## SiO₂(10-10) (α-quartz) hydroxylated with 7.6 vicinal silanols per nm², adsorbed product of the step O-H* + InMe3 → O-InMe2* + CH4, coverage 0.76 per nm²
r2SCAN on r2SCAN+rVV10 geometries results
remark: the product may have lower forms
vacuum-level shift upon adsorption (vs. the adsorbate-free surface): -0.39 eV

## hydroxylated monoclinic ZrO2(-111), with 4.5 bridging OH per nm², surface Zr atom (bonded to 7 O, and to O of the adsorbate; 1.2 Å below the adsorbate-free surface's top heavy atom) beside intact adsorbed CoCp(CO)2, coverage 0.75 per nm²
HSE06 ΔSCF on r2SCAN+rVV10 geometries results
remark: its lab check passed, but had no case like this; its calibration, in a metal, may not carry over; less sure, as electrons probably drifted into a level that the hole pulls down; less sure for a transition metal in a compound
EB(Zr 3d5/2) (adsorbate-free surface E_vac = 0, calibrated to one experimental line): 186.66 eV